Simulation summary

Q: What does r²SCAN + spin-orbit coupling give for beta-Ga2O3?
A: The magnitude of the valence-band spin splitting is 0.00 meV, the spin-splitting parameter α of the valence band is 0.00 eV Å, the conduction-band spin splitting is 0.00 meV and the coefficient α of the linear-in-k spin splitting in the conduction band is 0.00 eV Å.

Task: estimate the r²SCAN + spin-orbit coupling result for HgTeCl [C2/m].
Answer: magnitude of the valence-band spin splitting 0.00 meV, spin-splitting parameter α of the valence band 0.00 eV Å, conduction-band spin splitting 0.00 meV and coefficient α of the linear-in-k spin splitting in the conduction band 0.00 eV Å

Q: What does r²SCAN + spin-orbit coupling give for K3PbIn3Br8 [R-3m]?
A: The magnitude of the valence-band spin splitting is 0.00 meV, the spin-splitting parameter α of the valence band is 0.00 eV Å, the conduction-band spin splitting is 0.00 meV and the coefficient α of the linear-in-k spin splitting in the conduction band is 0.00 eV Å.

Q: What does r²SCAN + spin-orbit coupling give for BaAuSbSe3 [P2_1/m]?
A: The magnitude of the valence-band spin splitting is 0.00 meV, the spin-splitting parameter α of the valence band is 0.00 eV Å, the conduction-band spin splitting is 0.00 meV and the coefficient α of the linear-in-k spin splitting in the conduction band is 0.00 eV Å.

Task: estimate the r²SCAN + spin-orbit coupling result for C12H8B2I2 [C2/m].
Answer: magnitude of the valence-band spin splitting 0.00 meV, spin-splitting parameter α of the valence band 0.00 eV Å, conduction-band spin splitting 0.00 meV and coefficient α of the linear-in-k spin splitting in the conduction band 0.00 eV Å

Task: estimate the r²SCAN + spin-orbit coupling result for PaHI6 [C2/m].
Answer: magnitude of the valence-band spin splitting 0.00 meV, spin-splitting parameter α of the valence band 0.00 eV Å, conduction-band spin splitting 0.00 meV and coefficient α of the linear-in-k spin splitting in the conduction band 0.00 eV Å

Q: What does r²SCAN + spin-orbit coupling give for beta-MgMoO4 [C2/m]?
A: The magnitude of the valence-band spin splitting is 0.00 meV, the spin-splitting parameter α of the valence band is 0.00 eV Å, the conduction-band spin splitting is 0.00 meV and the coefficient α of the linear-in-k spin splitting in the conduction band is 0.00 eV Å.

Q: What does r²SCAN + spin-orbit coupling give for alpha-KAlH4?
A: The magnitude of the valence-band spin splitting is 0.00 meV, the spin-splitting parameter α of the valence band is 0.00 eV Å, the conduction-band spin splitting is 0.00 meV and the coefficient α of the linear-in-k spin splitting in the conduction band is 0.00 eV Å.

Task: estimate the r²SCAN + spin-orbit coupling result for BaMgTaN3 [Cmcm].
Answer: magnitude of the valence-band spin splitting 0.00 meV, spin-splitting parameter α of the valence band 0.00 eV Å, conduction-band spin splitting 0.00 meV and coefficient α of the linear-in-k spin splitting in the conduction band 0.00 eV Å

Task: estimate the r²SCAN + spin-orbit coupling result for Ba3ZrF10 [Cmcm].
Answer: magnitude of the valence-band spin splitting 0.00 meV, spin-splitting parameter α of the valence band 0.00 eV Å, conduction-band spin splitting 0.00 meV and coefficient α of the linear-in-k spin splitting in the conduction band 0.00 eV Å

Q: What does r²SCAN + spin-orbit coupling give for Ba2BiGa11O20 [Cm]?
A: The magnitude of the valence-band spin splitting is 9 meV, the spin-splitting parameter α of the valence band is 0.06 eV Å, the conduction-band spin splitting is 190 meV and the coefficient α of the linear-in-k spin splitting in the conduction band is 1.3 eV Å.

Task: estimate the r²SCAN + spin-orbit coupling result for CaSO4 [P6_422].
Answer: magnitude of the valence-band spin splitting 0.00 meV and conduction-band spin splitting 0.00 meV

Q: What does r²SCAN + spin-orbit coupling give for BiReO4(OH)2 [P1]?
A: The magnitude of the valence-band spin splitting is 28 meV, the conduction-band spin splitting is 200 meV and the coefficient α of the linear-in-k spin splitting in the conduction band is 0.95 eV Å.

Q: What does r²SCAN + spin-orbit coupling give for CsNaSnO3 [Cmcm]?
A: The magnitude of the valence-band spin splitting is 0.00 meV, the spin-splitting parameter α of the valence band is 0.00 eV Å, the conduction-band spin splitting is 0.00 meV and the coefficient α of the linear-in-k spin splitting in the conduction band is 0.00 eV Å.

Q: What does r²SCAN + spin-orbit coupling give for C3H11ClNOP [P-1]?
A: The magnitude of the valence-band spin splitting is 0.00 meV, the spin-splitting parameter α of the valence band is 0.00 eV Å, the conduction-band spin splitting is 0.00 meV and the coefficient α of the linear-in-k spin splitting in the conduction band is 0.00 eV Å.

Task: estimate the r²SCAN + spin-orbit coupling result for C11H13N5O4 [P21].
Answer: magnitude of the valence-band spin splitting 0.00 meV and conduction-band spin splitting 0.00 meV

Q: What does r²SCAN + spin-orbit coupling give for δ-Lu6UO12?
A: The magnitude of the valence-band spin splitting is 0.00 meV, the spin-splitting parameter α of the valence band is 0.00 eV Å, the conduction-band spin splitting is 0.00 meV and the coefficient α of the linear-in-k spin splitting in the conduction band is 0.00 eV Å.

Task: estimate the r²SCAN + spin-orbit coupling result for AlAsO4 [C2221].
Answer: magnitude of the valence-band spin splitting 0.00 meV and conduction-band spin splitting 0.00 meV

Task: estimate the r²SCAN + spin-orbit coupling result for Rb2AgLuF6 [Fm-3m].
Answer: magnitude of the valence-band spin splitting 0.00 meV, spin-splitting parameter α of the valence band 0.00 eV Å, conduction-band spin splitting 0.00 meV and coefficient α of the linear-in-k spin splitting in the conduction band 0.00 eV Å

Task: estimate the r²SCAN + spin-orbit coupling result for KNbO(P2O7) [P2_1/c].
Answer: magnitude of the valence-band spin splitting 0.00 meV, spin-splitting parameter α of the valence band 0.00 eV Å, conduction-band spin splitting 0.00 meV and coefficient α of the linear-in-k spin splitting in the conduction band 0.00 eV Å

Q: What does r²SCAN + spin-orbit coupling give for SrSn3S4 [Pm]?
A: The magnitude of the valence-band spin splitting is 28 meV, the spin-splitting parameter α of the valence band is 0.31 eV Å and the conduction-band spin splitting is 120 meV.

Q: What does r²SCAN + spin-orbit coupling give for SiCl2 [Pnma]?
A: The magnitude of the valence-band spin splitting is 0.00 meV, the spin-splitting parameter α of the valence band is 0.00 eV Å, the conduction-band spin splitting is 0.00 meV and the coefficient α of the linear-in-k spin splitting in the conduction band is 0.00 eV Å.

Q: What does r²SCAN + spin-orbit coupling give for PdGa2Br4Cl4 [C2/m]?
A: The magnitude of the valence-band spin splitting is 0.00 meV, the spin-splitting parameter α of the valence band is 0.00 eV Å, the conduction-band spin splitting is 0.00 meV and the coefficient α of the linear-in-k spin splitting in the conduction band is 0.00 eV Å.

Task: estimate the r²SCAN + spin-orbit coupling result for Cs3KCd2Pb2 [Pm].
Answer: magnitude of the valence-band spin splitting 49 meV, conduction-band spin splitting 43 meV and coefficient α of the linear-in-k spin splitting in the conduction band 0.66 eV Å